First-principles data

According to Stillinger-Weber (force field), Zn$_4$S$_2$SeTe (#82) has a shear modulus (Hill average) of 34.96 GPa, a Young's modulus (Hill average) of 91.80 GPa, an elastic constant C11 of 117.4 GPa, an elastic constant C12 of 63.44 GPa, an elastic constant C13 of 64.17 GPa and an elastic constant C33 of 117.6 GPa.